DFT results

W3VS4Te4 (Pm) by r2SCAN+D3(BJ) -> average of the 2 shortest interatomic distances from the V site 2.294 angstrom